Simulation summary

At the LDA level, the HfTiC (11-20) surface (R3m, no. 160) (slab thickness = 4.8 Å) (remark: doubtful: it includes the strain energy of another functional's geometry) shows a surface energy of 3.26 J/m2.
According to PBE, the In3Al2PAs4 (11-20) surface (R3m, no. 160) (slab thickness = 6.3 Å) has a surface energy of 0.54 J/m2.
At the PBEsol level, the Co3Ni (110) surface (P4/mmm, no. 123) (slab thickness = 6.9 Å) shows a surface energy of 2.86 J/m2.
According to revPBE, the (100) surface of AgAuSn (I4mm) (3.7 Å film) (remark: doubtful: it includes the strain energy of another functional's geometry) has a surface energy of 0.64 J/m2.